First-principles data

- MoRu₃Si₂, film, in (110) orientation,, ≈8-Å-thick layer with the outermost Ru substituted by Pt, indices in the ordered crystal's lattice basis: HSE06 theoretical energy band gap 0.00 eV
- Ti5Ta3N4 (P4mm), Zr substituting for Ti (site 1 of 5), 1 in 20: PBEsol near-Fermi-level density of states (DOS, window half-width ≈ 0.4 eV) 0.741 states/eV per atom
- Al₇P₄SbAs₂ (P1): PET-MAD-S 1.6 (machine-learned potential) Hill shear modulus 41.83 GPa, VRH Young's modulus 104.6 GPa, maximum phonon frequency at Γ (simulation cell) 416.3 cm^-1, excess enthalpy over a mechanical mixture of R3 Al₇P₄Sb₃ and R3 Al₇P₄As₃ 8.010 meV per atom, VRH Poisson's ratio 0.251, Vickers hardness predicted by an empirical model 6.317 GPa
- KInSbH (R3m), (11-20) surface, 13.6 Å thin film: HSE06 theoretical min. direct gap 1.853 eV